Calculations on CsRbSe (P4/nmm) (superlattice, 3/3 stacking) with DFT (PBEsol) yield a formation energy per atom of -1.1 eV atom⁻¹. Experiment gives Mo3Si (Pm-3n) a formation enthalpy of -117 kJ/mol, or -0.302 eV/atom (298 K). With DFT (PBEsol), we obtain for A15 Mo3Si (Pm-3n) (remark: doubtful: it includes the strain energy of another functional's geometry) a formation energy per atom of -0.4 eV atom⁻¹. Calculations on a 2D sheet of molybdenum(IV) selenide (MoSe2) with PBE+D3(BJ) yield a formation energy per atom of -0.6 eV atom⁻¹. With SevenNet-0 (machine-learned potential), we obtain for Ni2Pd2SSeTe2 (P3m1) (superlattice, 2/2 stacking) (remark: doubtful: it relaxed to a cell whose proportions differ from the given one's by over 8%) a formation energy per atom of -0.2 eV atom⁻¹. With MACE-MPA-0 (machine-learned potential), we obtain for CoNiSSe (P3m1) (1 + 1 superlattice) a formation energy per atom of -0.2 eV atom⁻¹. Calculations on Ca4OP2 (I4/mmm) with MACE-MPA-0 (machine-learned potential) yield a formation energy per atom of -1.7 eV atom⁻¹. With SevenNet-l3i5 (machine-learned potential), we obtain for Au3IPRb (P3m1) a formation energy per atom of -0.4 eV atom⁻¹. With DFT (PBEsol), we obtain for Al3AsPSb (Pmm2) (superlattice, 2/2 stacking) a formation energy per atom of -0.3 eV atom⁻¹. With DFT-LDA, we obtain for Al2C2Cr2MoNb (P3m1) (superlattice, 1/1 stacking) a formation energy per atom of -0.3 eV atom⁻¹. Calculations on Cd2MgO4Zn (Cm) (superlattice, 1/1 stacking) with DFT (PBE) yield a formation energy per atom of -1.5 eV atom⁻¹. With PBE+D3(BJ), we obtain for Li2Rb2SSe (P4mm) (superlattice, 1/1 stacking) (remark: doubtful: it includes the strain energy of another functional's geometry) a formation energy per atom of -1.3 eV atom⁻¹. With PET-MAD-S 1.6+D3(BJ) (machine-learned potential), we obtain for MoSeTe (R3m) a formation energy per atom of -0.5 eV atom⁻¹. Calculations on Cl2Li2N2NbTa (P-6m2) (superlattice, 1/1 stacking) with DFT (PBEsol) yield a formation energy per atom of -1.0 eV atom⁻¹. Experimentally, CaH2 (Pnma) has a formation enthalpy of -186.2 kJ/mol, or -0.6433 eV/atom (298 K). With DFT (PBEsol), we obtain for calcium dihydride (CaH2) (Fm-3m) a formation energy per atom of -0.6 eV atom⁻¹. With PET-OMat-S (machine-learned potential), we obtain for In2GaAs3 (I-4m2) a formation energy per atom of -0.3 eV atom⁻¹. With DFT (PBE), we obtain for NbWSeSTe2 (P3m1) (2 + 2 superlattice) (remark: doubtful: it includes the strain energy of another functional's geometry) a formation energy per atom of -0.5 eV atom⁻¹. Calculations on Al2AsP (R3m) (superlattice, 2/2 stacking) with SevenNet-0 (machine-learned potential) yield a formation energy per atom of -0.6 eV atom⁻¹. With SCAN, we obtain for AsGa2In2Sb3 (Pm) (superlattice, 2/2 stacking) (remark: doubtful: it includes the strain energy of another functional's geometry) a formation energy per atom of -0.1 eV atom⁻¹. With DFT (PBEsol), we obtain for Ag2GeLi (Fm-3m) a formation energy per atom of -0.2 eV atom⁻¹. Calculations on thorium nitride bromide (ThNBr) (P4/nmm) with PET-MAD-S 1.6 (machine-learned potential) yield a formation energy per atom of -2.3 eV atom⁻¹. Calculations on Mo2SSe2Te (R3m) (superlattice, 1/1 stacking) with PBE+D3(BJ) yield a formation energy per atom of -0.6 eV atom⁻¹. With r2SCAN+D3(BJ), we obtain for CPb2Si (P-4m2) (remark: doubtful: it includes the strain energy of another functional's geometry) a formation energy per atom of 1.1 eV atom⁻¹. With r2SCAN+rVV10, we obtain for Co2AgCuSn4 (P2/m) (remark: doubtful: it includes the strain energy of another functional's geometry) a formation energy per atom of 0.1 eV atom⁻¹. With DFT (r2SCAN), we obtain for AlGaHf4Pt2 (Pmmm) (superlattice, 1/1 stacking) a formation energy per atom of -0.7 eV atom⁻¹.